Simulation summary

With rev-vdW-DF2, we obtain for monoclinic BiPTe [C2/m, #12] (under 1 GPa) (remark: doubtful) an electronic density of states near the Fermi level (within about 0.2 eV) of 0.522 states/eV per atom.

Calculations on trigonal CMo<sub>2</sub> [P-3m1, #164] (ε<sub>biax</sub> = -0.75% in the (10-10) plane) with GGA-PBEsol yield an electronic density of states near the Fermi level (within about 0.2 eV) of 0.462 states/eV per atom, an average v<sub>F</sub> of 6.483 10⁵ m/s, a strain energy per atom of 2.549 meV/atom and a mean biaxial stress (tension positive) of -4.474 GPa.

With GGA-PBEsol, we obtain for tetragonal W<sub>2</sub>TaMo<sub>3</sub> [P4mm, #99] (in the unit cell of Ti<sub>2</sub>TaMo<sub>3</sub>) an electronic density of states near the Fermi level (within about 0.2 eV) of 0.488 states/eV per atom, a free-carrier plasma energy averaged over all directions of 7.259 eV, an in-plane Drude plasma frequency of 7.386 eV, a c-axis Drude plasma frequency of 6.997 eV, a ρ × λ (directional average) of 8.027 10⁻¹⁶ Ω m² and a (ρλ)_ab of 7.939 10⁻¹⁶ Ω m².

Calculations on LaLuZrGa2 [I-4m2] (at 8 GPa) with GGA-PBEsol yield an electronic density of states near the Fermi level (within about 0.2 eV) of 0.973 states/eV per atom.

Calculations on orthorhombic VGa [Cmmm, #65] with DFT-LDA yield an electronic density of states near the Fermi level (within about 0.2 eV) of 0.687 states/eV per atom, an average v<sub>F</sub> of 4.123 10⁵ m/s, a Hill shear modulus of 63.86 GPa, a VRH-averaged elastic modulus E of 171.1 GPa, a Poisson's ratio (Hill) of 0.340 and a longitudinal acoustic velocity (polycrystalline average) of 5.888 km s⁻¹.

Calculations on trigonal Zr<sub>2</sub>Nb<sub>2</sub>CN [P3m1, #156] (in the unit cell of Ta<sub>2</sub>Nb<sub>2</sub>CN) with optB86b-vdW yield an electronic density of states near the Fermi level (within about 0.2 eV) of 0.599 states/eV per atom.

With HSE, we obtain for tetragonal MgNbPt<sub>2</sub> [P4/mmm, #123] an electronic density of states near the Fermi level (within about 0.2 eV) of 0.268 states/eV per atom and an average v<sub>F</sub> of 7.959 10⁵ m/s.

Calculations on cubic NiCuIn [F-43m, #216] with HSE yield an electronic density of states near the Fermi level (within about 0.2 eV) of 0.398 states/eV per atom, an average v<sub>F</sub> of 9.619 10⁵ m/s, a Hill shear modulus of 10.69 GPa, a VRH-averaged elastic modulus E of 30.91 GPa, an elastic stiffness constant C<sub>11</sub> of 113.1 GPa and an elastic stiffness constant C<sub>12</sub> of 85.95 GPa.

With r²SCAN, we obtain for Ti2Ru6B [Fm-3m] an electronic density of states near the Fermi level (within about 0.2 eV) of 1.124 states/eV per atom.

Calculations on hexagonal Nb<sub>4</sub>AuC<sub>2</sub>S [P-6m2, #187] with BLYP yield an electronic density of states near the Fermi level (within about 0.2 eV) of 0.402 states/eV per atom.

Calculations on trigonal TiNb<sub>2</sub>Mo<sub>2</sub>N<sub>5</sub> [P3m1, #156] with r2SCAN+SOC yield an electronic density of states near the Fermi level (within about 0.2 eV) of 0.343 states/eV per atom.

Calculations on monoclinic InGa<sub>2</sub>AlN<sub>2</sub>As<sub>2</sub> [Cm, #8] with r²SCAN yield an electronic density of states near the Fermi level (within about 0.2 eV) of 0.057 states/eV per atom.

Calculations on CaInAl [P-62m] with HSEsol (remark: doubtful) yield an electronic density of states near the Fermi level (within about 0.2 eV) of 0.312 states/eV per atom.

With DFT-LDA, we obtain for hexagonal Zr<sub>2</sub>AgAuZn<sub>2</sub> [P-6m2, #187] (under 5 GPa) an electronic density of states near the Fermi level (within about 0.2 eV) of 0.540 states/eV per atom.

Calculations on tetragonal AuCd [P4/mmm, #123] with AM05 yield an electronic density of states near the Fermi level (within about 0.2 eV) of 0.247 states/eV per atom, an average v<sub>F</sub> of 15.25 10⁵ m/s, a free-carrier plasma energy averaged over all directions of 9.055 eV, an in-plane Drude plasma frequency of 9.052 eV, a c-axis Drude plasma frequency of 9.061 eV and a ρ × λ (directional average) of 9.115 10⁻¹⁶ Ω m².

Calculations on orthorhombic W<sub>2</sub>Mo [Cmcm, #63] with LAK yield an electronic density of states near the Fermi level (within about 0.2 eV) of 0.401 states/eV per atom.

Calculations on V2CrFe [Fm-3m] with WC yield an electronic density of states near the Fermi level (within about 0.2 eV) of 0.492 states/eV per atom and an average v<sub>F</sub> of 2.776 10⁵ m/s.

Calculations on monoclinic MoPt<sub>2</sub>Ni<sub>2</sub> [C2/m, #12] with DFT-LDA yield an electronic density of states near the Fermi level (within about 0.2 eV) of 0.864 states/eV per atom.

With r2SCAN+rVV10, we obtain for monoclinic Ag<sub>2</sub>GaAl<sub>2</sub> [P2/m, #10] an electronic density of states near the Fermi level (within about 0.2 eV) of 0.350 states/eV per atom.

Calculations on tetragonal Hf<sub>2</sub>PdAg [P4/mmm, #123] with GGA-PBEsol (remark: doubtful) yield an electronic density of states near the Fermi level (within about 0.2 eV) of 1.024 states/eV per atom and an average v<sub>F</sub> of 3.401 10⁵ m/s.

Calculations on orthorhombic C<sub>5</sub>Si<sub>3</sub> [Amm2, #38] with WC yield an electronic density of states near the Fermi level (within about 0.2 eV) of 0.066 states/eV per atom.

Calculations on tetragonal Ta<sub>2</sub>Si [I4/mcm, #140] (ε<sub>biax</sub> = -1.2% in the (110) plane) with GGA-PBEsol yield an electronic density of states near the Fermi level (within about 0.2 eV) of 0.549 states/eV per atom, a strain energy per atom of 6.167 meV/atom and a mean biaxial stress (tension positive) of -5.370 GPa.

With BLYP, we obtain for cubic VCo [Pm-3m, #221] an electronic density of states near the Fermi level (within about 0.2 eV) of 1.038 states/eV per atom, an average v<sub>F</sub> of 2.602 10⁵ m/s, a spin polarization near the Fermi level of 74.38 % and a maximum site-projected spin moment of 1.223 Bohr magnetons.

Calculations on tetragonal BaAu<sub>2</sub>Si<sub>2</sub> [I4/mmm, #139] with optPBE-vdW yield an electronic density of states near the Fermi level (within about 0.2 eV) of 0.388 states/eV per atom, a Hill shear modulus of 34.27 GPa, a VRH-averaged elastic modulus E of 89.07 GPa, an elastic stiffness constant C<sub>11</sub> of 105.0 GPa, an elastic stiffness constant C<sub>12</sub> of 51.76 GPa and an elastic stiffness constant C<sub>13</sub> of 59.23 GPa.

With r²SCAN, we obtain for monoclinic NiBi<sub>2</sub> [C2/m, #12] an electronic density of states near the Fermi level (within about 0.2 eV) of 0.457 states/eV per atom.

With LAK, we obtain for Cd4Pd2GaAl [P-6m2] (on the lattice of Mg4Pd2GaAl) an electronic density of states near the Fermi level (within about 0.2 eV) of 0.213 states/eV per atom.

With HSE, we obtain for In4BAs5 [R3m] (on the lattice of Ga4BAs5) an electronic density of states near the Fermi level (within about 0.2 eV) of 0.027 states/eV per atom.

With LAK, we obtain for trigonal TaWSiC<sub>3</sub> [P3m1, #156] an electronic density of states near the Fermi level (within about 0.2 eV) of 0.332 states/eV per atom.

With TM, we obtain for NbCu4 [I4/m] an electronic density of states near the Fermi level (within about 0.2 eV) of 0.650 states/eV per atom.

With vdW-DF3-opt1, we obtain for rhombohedral Y<sub>2</sub>Ru<sub>3</sub>Ni [R-3m, #166] an electronic density of states near the Fermi level (within about 0.2 eV) of 0.729 states/eV per atom.

Calculations on rhombohedral Ni<sub>3</sub>Zn<sub>3</sub>Al [R-3m, #166] with WC (remark: doubtful) yield an electronic density of states near the Fermi level (within about 0.2 eV) of 0.352 states/eV per atom.

Calculations on AlB2-type HfB<sub>2</sub> [P6/mmm, #191] (under uniaxial strain of +3% in the [11-20] direction, other dimensions fixed) with rev-vdW-DF2 yield an electronic density of states near the Fermi level (within about 0.2 eV) of 0.099 states/eV per atom, a strain energy per atom of 15.76 meV/atom and a uniaxial stress (+ tensile, − compressive) of 16.40 GPa.